r²SCAN gives the (001) surface of MnIr2 (Cm) a surface energy of 2.53 J m⁻².
r²SCAN gives AgMnF4 (P21/c, No. 14) a ρ<sub>calc</sub> of 5.08 g/cc.
r²SCAN gives Rb<sub>16</sub>K<sub>7</sub>SrRh<sub>8</sub>Cl<sub>48</sub> (Cm, monoclinic) (remark: the magnetic order is undecided) a maximum local magnetic moment of 0.72 μB, a saturation magnetisation μ_0M_s of 0.00 T and a magnetic energy difference ΔE = E<sub>other</sub> − E<sub>FM</sub> (lowest-energy other order) of 0.0 meV per magnetic atom.
r2SCAN+rVV10 gives Ge3Se4 (C2/m) an E<sub>form</sub> of -0.16 eV atom⁻¹.
r²SCAN gives Na<sub>2</sub>CrO<sub>4</sub> (Cmcm, orthorhombic) an incompressibility of 45 GPa.
r²SCAN predicts that InZr<sub>2</sub>Te<sub>4</sub> (P2/m, monoclinic) has a net spin moment of 0.00 μB per atom.
r2SCAN+rVV10 predicts that Mg<sub>3</sub>Pd<sub>4</sub>In<sub>2</sub> (P-3m1, trigonal) has a ρ<sub>calc</sub> of 8.01 g/cc, a decomposition energy (negative if stable) of 22 meV atom⁻¹, a cohesive energy of 3.79 eV atom⁻¹ and a DOS(E<sub>F</sub>) of 0.35 per eV per atom.
HSE06 gives stannite-type Cu<sub>2</sub>ZnSiTe<sub>4</sub> an E<sub>form</sub> of -0.31 eV atom⁻¹.
r²SCAN predicts that Pd<sub>8</sub>InAl<sub>2</sub> (C2/m, monoclinic) has an E<sub>form</sub> of -0.62 eV atom⁻¹.
G0W0@r2SCAN gives Ag<sub>2</sub>CdGeSe<sub>2</sub>S<sub>2</sub> (C2, monoclinic) a calculated E<sub>g</sub> (G0W0) of 1.35 eV.
rev-vdW-DF2 predicts that berndtite (SnS<sub>2</sub>) (P-3m1, trigonal) has an E<sub>form</sub> of -0.44 eV atom⁻¹. Experimentally, SnS2 (P-3m1) has a formation enthalpy of -36.7 kcal/mol, or -0.53 eV/atom (berndtite).
the study of a defect (r2SCAN, against HSE06's band edges, with one trapped carrier's self-interaction removed) predicts that a Mg atom occupying an In lattice site in InGa<sub>3</sub>N<sub>4</sub> (Cm, monoclinic) has a defect formation energy at mid-gap under the most favorable growth conditions of 0.46 eV.
HSE06 gives SrAl<sub>4</sub>O<sub>7</sub> (C2/c, monoclinic) a calculated E<sub>gap</sub> of 5.59 eV. Experiment gives SrAl4O7 (C2/c) an optical gap of 5.11 eV (powder, doped with 15% Dy3+, combustion synthesis, UV absorption).
r²SCAN gives hexagonal Co2Ge (P63/mmc) a net spin moment of 0.00 μB per atom.
HSE06 predicts that Ca<sub>8</sub>Ti<sub>7</sub>GeO<sub>24</sub> (I4/m, tetragonal) has a calculated band gap in the presence of spin-orbit coupling of 3.97 eV, a ρ<sub>calc</sub> of 4.19 g/cc and a decomposition energy (negative if stable) of 24 meV atom⁻¹.
r2SCAN+rVV10 predicts that Ag<sub>2</sub>HfSe<sub>2</sub>S (Cmc2<sub>1</sub>, orthorhombic) has a shear modulus of 12 GPa and a Young's modulus of elasticity of 33 GPa.
the study of doping limits (r2SCAN+rVV10, against HSE06's band edges) gives Pb<sub>4</sub>GeTe<sub>5</sub> (R-3m, rhombohedral) an n-type doping limit (E<sub>CBM</sub> − E<sub>F</sub>) of 0.61 eV and a Fermi-level limit for hole doping, measured upward from the top of the valence band of -0.05 eV.
r²SCAN gives the (101) surface of KAu2Sn (Pnma) a work function Φ of 3.02 eV.
r²SCAN gives Ga<sub>2</sub>HfO<sub>5</sub> (Cmcm, orthorhombic) a mean atomic volume of 12.0 Å³/atom.
r2SCAN+rVV10 predicts that SnTe<sub>2</sub>(213) (I4/mcm, tetragonal) has a surface energy of 0.28 J m⁻².
r²SCAN predicts that the (001) surface of CuGa3As2Te2 (P-4m2) (remark: on (001), next to Cu and Te) has a r²SCAN barrier height E<sub>b</sub> for dissociative chemisorption of gaseous H<sub>2</sub> of 1.679 eV, a final-state energy for H<sub>2</sub> dissociation onto adjacent sites (r2SCAN) of 1.62 eV and a r²SCAN transition state energy for dissociative chemisorption of H<sub>2</sub> of 1.68 eV.
r²SCAN predicts that CaRhH2 (P4/mmm) has a mean atomic volume of 11.4 Å³/atom.
r²SCAN gives CaNiSi3 (Cmmm) a shear modulus of 75 GPa and a Young's modulus of elasticity of 181 GPa.
r²SCAN gives Zn<sub>4</sub>Sn<sub>3</sub>WP<sub>16</sub>O<sub>48</sub> (P1, triclinic) (remark: the magnetic order is undecided) a net spin moment of 0.03 μB per atom.